First-principles data

At the a mean-field microkinetic model on RPBE//rev-vdW-DF2 (worse than guessing on published processes) level, Ru thermal ALD on Ru(0001) with Ru(PF$_3$)$_5$ as the precursor and CH$_3$CH$_2$OH as the co-reactant (doses: 10 Pa for 2 s then 100 Pa for 10 s, with 5 s purges) (remark: this model missed its lab check; no growth of Ru; that may be false, as this functional puts deposition too far uphill) shows a net areal density of Ru atoms added per cycle at 100 °C of 0.00 atoms/nm², a net areal density of Ru atoms added per cycle at 200 °C of 0.00 atoms/nm², a net areal density of Ru atoms added per cycle at 300 °C of 0.00 atoms/nm² and a net areal density of Ru atoms added per cycle at 400 °C of 0.00 atoms/nm².